SiHI2_ads → SiHI_ads + I_ads on silicon-terminated NiSi2(111) was studied in rev-vdW-DF2, where its d_TS(Si-I), breaking bond equals 2.64 angstrom, its ν‡ (magnitude of the imaginary frequency, fixed slab) equals 24 1/cm, its q_Bader(ads) at the TS equals -0.07 e and its zero-point energy correction to the forward activation energy equals -0.02 eV.
the reaction SiHI3* → SiHI2* + I* on Si-terminated C49-TiSi2(021) (axes a < c < b) was studied in rev-vdW-DF2 (remark: the saddle is mainly another motion than the bond's breaking), where its d_TS(Si-I), breaking bond equals 2.50 angstrom, its ν‡ (magnitude of the imaginary frequency, fixed slab) equals 118 1/cm, its q_Bader(ads) at the TS equals -0.18 e and its zero-point energy correction to the forward activation energy equals -0.03 eV.
the reaction SiI2CH3* → SiICH3* + I* on Si-terminated TaSi2(10-12) was studied in rev-vdW-DF2, where its d_TS(Si-I), breaking bond equals 3.25 angstrom, its ν‡ (magnitude of the imaginary frequency, fixed slab) equals 80 1/cm, its q_Bader(ads) at the TS equals -0.44 e and its zero-point energy correction to the forward activation energy equals -0.01 eV.